{"compound": "CeBi2O4Te", "space_group": "P4/mmm", "method": "r2SCAN+U", "spin polarisation of current [%]": -8}